DFT results

reaction Al(OH)(g) + e⁻ → Al⁺(g) + OH(g) + 2e⁻ | CCSD(T)//ωB97X-D3(BJ) (remark: not checked against measurements) | thermochemical threshold energy at 0 K 11.59 eV
clean (0001) surface of ruthenium, surface Ru atom (bonded to 9 Ru, and to 2 C of the adsorbate; 0.1 Å above the adsorbate-free surface's top heavy atom) beside intact adsorbed hexafluoroacetylacetone (enol), θ = 0.99 nm⁻² | PBEsol ΔSCF on r²SCAN+rVV10 geometries (remark: its lab check passed, but had no case like this) | core-level Ru 3d5/2 binding energy (from the Fermi level, calibrated to one measured line) 279.72 eV | core-level Ru 3d5/2 binding-energy shift (relative to the substrate's own line) -0.28 eV
gas-phase reaction Al(N(CH3)2)2F → AlH(N(CH3)2)F + CH3NCH2 | optB88-vdW//PBE0-D3(BJ) (remark: not checked against measurements) | reaction enthalpy at 298 K 150.8 kJ/mol
isolated Cu⁰–Ga⁰ atom pair, lowest-energy electronic solution found | scalar-relativistic r²SCAN | highest occupied orbital energy (1.2 Å apart) -4.37 eV | highest occupied orbital energy (1.3 Å apart) -4.15 eV | highest occupied orbital energy (1.4 Å apart) -4.28 eV | highest occupied orbital energy (1.5 Å apart) -4.37 eV | highest occupied orbital energy (1.6 Å apart) -4.46 eV | highest occupied orbital energy (1.8 Å apart) -4.59 eV
amorphous SiO2 with 4.1 OH per nm², reaction O-SiCl3* + H2O → O-SiCl2(OH)* + HCl (co-reactant's ligand exchange; following O-H* + SiCl4 → O-SiCl3* + HCl; the grafted Si is bonded to one O of the surface), 1.45 nm² cell | transition-state theory on ωB97M-V//r²SCAN+rVV10 with a CCSD(T) cluster correction (remark: r2SCAN+rVV10 missed its lab check on barriers; a higher saddle may lie on the way; one patch of a glass that a learned potential made) | log10 of the rate of crossing the barrier in s⁻¹ (from the gas at 1 Torr, per free site, 100 °C) -4.7 | log10 of the rate of crossing the barrier in s⁻¹ (from the gas at 1 Torr, per free site, 200 °C) -3.6 | log10 of the rate of crossing the barrier in s⁻¹ (from the gas at 1 Torr, per free site, 300 °C) -2.8 | log10 of the rate of crossing the barrier in s⁻¹ (from the gas at 1 Torr, per free site, 400 °C) -2.3 | log10 of the rate constant of crossing the barrier in s⁻¹ (from the adsorbed state, 100 °C) -1.1 | log10 of the rate constant of crossing the barrier in s⁻¹ (from the adsorbed state, 200 °C) 1.3
Pt2 cluster adsorbed on Si(111) with 1 ML H (H to top Si atom ratio of 1:1), minimum-energy geometry found, adsorbate–surface reaction allowed | r²SCAN+rVV10 (remark: it reacts with the surface, and a lower structure may well be missing) | shortest Pt-Pt distance within the cluster 2.83 Å | shortest distance to a surface H atom 1.58 Å | net Hirshfeld spin moment on the cluster 0.0 μB | adhesion energy against the free cluster frozen in this shape (positive if bound) 7.62 eV
W in Im-3m, interstitial hydrogen atom at the 1/2⟨111⟩ screw dislocation, Burgers vector b = 1/2⟨111⟩, ξ = ⟨111⟩, linear defect density of 1 per 8.2 Å | DFT-PBEsol (remark: the same calculation in r2SCAN missed its lab check) | binding energy to the dislocation (positive if they attract) 0.52 eV
amorphous Al2O3 with 7.2 OH per nm², MoO2Cl2 adsorbed on a full inhibitor layer of (dimethylamino)trimethylsilane (bound by SiMe3(NMe2) + H* → SiC3H9* + C2H7N; 2.7 per nm²), less one molecule per cell,, 1.11 nm² cell, gas at 10 Pa | transition-state theory on r²SCAN+rVV10 (remark: not checked against measurements; one patch of a glass that a learned potential made; the slab has a lower form; with estimated vibrations) | log10 of the equilibrium fractional coverage by the intact molecule, ignoring reactions (400 °C) -2.4
amorphous InGaZnO4 with 6.9 OH per nm², surface Zn atom (bonded to 5 O; 2.5 Å below the adsorbate-free surface's top heavy atom) beside reacted AlMe3 (split into C2H6Al (on O) and CH3 (on Ga)), coverage 0.86 per nm² | r²SCAN ΔSCF on r²SCAN+rVV10 geometries (remark: its lab check passed, but had no case like this; one small patch, and a learned potential made the glass; the surface is metastable, as it has a lower form; other products may be lower) | core-level Zn 2p3/2 binding-energy shift (relative to the substrate's own line) 0.07 eV | initial-state part of the Zn 2p3/2 shift (relative to the substrate's own line) -0.17 eV | final-state (screening) part of the Zn 2p3/2 shift (relative to the substrate's own line) 0.24 eV
MgO in the rock-salt structure with Be occupying 4 of the 16 Mg sites in the cell, one special quasirandom structure, (001) epitaxial film, biaxial misfit strain +1%, P1 | r²SCAN+rVV10 (remark: not checked against measurements) | share of O in the valence band edge 0.97 | share of O in the conduction band edge 0.51 | share of Mg in the conduction band edge 0.34 | share of Be in the conduction band edge 0.15
substitutional W on Si sites at the (011) twin boundary of MnP-type NiSi, solute swapped for a Si atom 0.9 Å from the plane of the boundary, one per 0.66 nm² of boundary area | DFT-r2SCAN (remark: not checked against measurements) | segregation energy from a substitutional site in bulk NiSi (negative if bound) -0.05 eV
OH⁻ attack with Si–N bond breaking at the Si(NH2)2-NH site of a Si(NH2)2NH(SiH2NH)2 ring cluster representing silicon nitride in aqueous medium, plus 3 explicit H2O, etchant conc. 1 M, proceeding associatively on a path other than the lowest found | PBE0-D3(BJ)/SMD//B3LYP-D4 (remark: this method missed its lab check; ωB97M-V's Si-N barriers are far below those from measured etch rates) | Gibbs energy barrier at 25 °C (largest rise from the reactants or any minimum reached first) 69.1 kJ/mol